Calculations on the (001) tetragonal BaWO4 surface (top layer 2 O, then BaW, from the bulk band edges) with r²SCAN yield an ionization potential (IP) of 7.35 eV. Calculations on the (103) surface of BaLuCuFeO5 (P4mm) (ending in O over Cu, half a plane of O and LuO, from the bulk band edges) with r2SCAN+U yield an ionization potential (IP) of 4.79 eV. Calculations on the (0001) TlTmS2 surface (R-3m) (top layer half a plane of Tl, then S, from the bulk band edges) with HSE (remark: 4f levels left out) yield an ionization potential (IP) of 4.08 eV. With r²SCAN, we obtain for the (001) K2NaCo(CN)6 surface (P21/c) (top layer N, then K and C, from the bulk band edges) an ionization potential (IP) of 7.06 eV.